regular C-C bond with an additional S near the polar 4H-SiC/SiO$_{2}$ interface (model 4), 1.1 Å deep in 4H-SiC, interface 1, Si-face (0001) 4H-SiC/SiO$_{2}$
functional: HISS
remark: one site in one model; one charge is only metastable; the same calculation in HSE06 missed its lab check
(-1/-2) charge transition level above the VBM of 4H-SiC: 4.04 eV